Computed values

HfO2, O recoil, baddeleyite-type monoclinic phase with a < b < c and β = 99°, 192-atom cell, T = 0 K, one run, primary knock-on atom bonded to 4 Hf, launched with 42.8 eV at ~3° off [100] and 61° from head-on with a bonded neighbour, aimed to miss the O atom 2.8 Å ahead by 1.1 Å by r2SCAN molecular dynamics => recoil atom kinetic energy after 314.52 fs 0.02 eV, recoil atom kinetic energy after 468.27 fs 0.09 eV
phosphosilicate glass with one P to eight Si (modelled as Si32P4O74), reaction P=O + H2 → P(H)-OH of one molecule with one P=O bond, at one 1.45 Å bond picked as typical, with the attacked P bonded to O at 1.45, O at 1.57, O at 1.57 and O at 1.58 Å, and the double bond's O to 1 P by transition-state theory on r2SCAN+rVV10 (remark: not checked against measurements; the glass is a bond-switching model; may be several orders of magnitude too high; no tunnelling or back reaction) => intrinsic rate constant at 25 °C with the molecule in place at the bond (log10 of the value in s⁻¹) -30.5, log₁₀ of the pseudo-first-order rate constant per bond in s⁻¹, in equilibrium with gas at 1 bar and 25 °C -32.3
reaction Rh(EtCp)(chd)* + H* → Rh(chd)* + EtCpH* on Rh(211), EtCpH: 1-ethylcyclopentadiene, chd: 1,3-cyclohexadiene by harmonic transition-state theory on rev-vdW-DF2 (remark: this method missed its lab check on barriers; the path may rise further; only an estimate, as no saddle converged) => log10 of the reverse rate constant in s⁻¹ at 300 °C, per site at unit coverages -21.8
amorphous Si3N4 with 4.3 NH2 and 4.3 NH per nm², etch step (*N)SiF3 + HF(g) → *NH + SiF4(g) (HF breaking the last Si-N back bond, with a neighbouring group of the surface as the proton's relay; once the site has reacted with 2 HF; the site also has a dative bond to *NH2), at the Si that starts bonded to F at 1.61, F at 1.61, F at 1.63, N at 1.73 and N at 2.15 Å, whose 1.73 Å bond breaks, 1.16 nm² cell by rev-vdW-DF2//r2SCAN+rVV10 (remark: not checked against measurements; its edge-sharing tetrahedra may be unusually reactive; one patch of a glass that a learned potential made; one site of one small amorphous model; the surface is metastable, as it has a lower form) => ΔE (separated reactants → separated products) -0.45 eV, adsorbed product complex energy with respect to the isolated reactants -1.04 eV, desorption energy E_des of the volatile product 0.60 eV
β-Ga2O3 [C2/m], Li on Ga's site next to Si on Ga's site, charge +1, at a 4-fold site of Ga, C1 symmetry, local vibrational mode: the 3rd highest of 3, mainly a stretch of O-Si by HSE06 at r2SCAN's lattice (remark: its lab check passed, but had no case like this; may lie within the host's longitudinal optical band) => harmonic wavenumber 854 cm⁻¹
AlN(10-10) fully covered with Al–NH2 and N–H groups (one adsorbate per top-layer Al or N), gain peak (mostly the N-H stretch of NH bonded to three Al) in the infrared difference spectrum (after less before, reacting groups only, field normal to the surface, 20 cm-1 line width) of the step N-H* + N-Hf(NH2)3* → (N)2Hf(NH2)2* + NH3 (earlier: HfCl4 binds at N-H and loses Cl as HCl, then NH3 replaces the grafted group's Cl with NH2, releasing HCl (three times)), supercell cross-section 0.9 nm² by r2SCAN+rVV10 (remark: the product may have lower forms) => harmonic wavenumber 3356 cm⁻¹
Be atom occupying an Pd site in amorphous Pd80Si20, sample mean, one value per site by PBEsol on r2SCAN geometries (remark: not checked against measurements; a learned potential made the glass) => site-substitution energy against elemental bulk Be and Pd 0.05 eV
Si32C16O48H32 supercell representing OSG (SiCOH) with one CH2 bridge per three oxygen bridges, reaction Si-O + CH3OH → Si-OCH3 + H-O of one molecule with one Si-O bond, at one 1.64 Å bond in a bridge with Si–O–Si angle 135°, chosen for an energetically low product, nearest neighbours 3 O and 1 C for the attacked Si and 2 Si for the leaving O by r2SCAN on r2SCAN+rVV10 geometries (remark: the same calculation in r2SCAN+rVV10 missed its lab check on reaction energies; the glass is a bond-switching model) => ΔrE relative to the infinitely separated molecule and glass, negative if exoergic 0.05 eV